Computed values

r2SCAN+rVV10 run on tetragonal HgBeTe2 (114) in I-42d, #122 finished: surface formation energy = 0.53 J m-2
HSE06 run on trigonal Na3LaO3 in P-31m, #162 finished: computed energy gap = 4.33 eV
r2SCAN run on orthorhombic Hf2TiO6 in Pbcn, #60 finished: formation energy per atom = -3.62 eV per atom
r2SCAN+U run on monoclinic mercury(I) tungstate in C2/c, #15 finished: modulus of rigidity (G) = 20 GPa, Young's modulus = 53 GPa
r2SCAN run on orthorhombic sodium metagermanate in Cmc2_1, #36 finished: density = 3.37 g cm⁻³, decomposition energy (negative if stable) = -57 meV/atom, cohesive energy per atom = 4.36 eV per atom [measured: density 3.31 g/cm³ (295 K)]
r2SCAN+U run on alpha-copper(II) orthovanadate in P-1, #2 finished: density = 4.50 g cm⁻³, decomposition energy (negative if stable) = 6 meV/atom [measured: density 4.5 g/cm³ (mcbirneyite, calculated from X-ray cell)]
r2SCAN run on V4Mo3Al in P4/mmm, (100) surface finished: surface formation energy = 2.65 J m-2
r2SCAN run on monoclinic Na4Sr2SiP4 in Cc, #9 finished: bulk modulus K = 36 GPa
derived from the RPA on the volume (on r2SCAN's orbitals) run on thortveitite-type scandium pyrosilicate finished: RPA mass density = 3.38 g cm⁻³ [measured: density 3.3 g/cm³ (thortveitite)]
r2SCAN run on rhombohedral CaPb2Sb2 in R-3m, #166 finished: formation energy per atom = -0.52 eV per atom
r2SCAN run on C15 ZrMo2 finished: modulus of rigidity (G) = 60 GPa, Young's modulus = 165 GPa [measured: shear modulus 66.1 GPa (C15 Laves, polycrystal, sample with 5% Mo, corrected for porosity, ultrasonic pulse-echo)]
TASK run on LiCu2SbS4 in I-4 finished: computed direct–fundamental bandgap difference (TASK) = 0.14 eV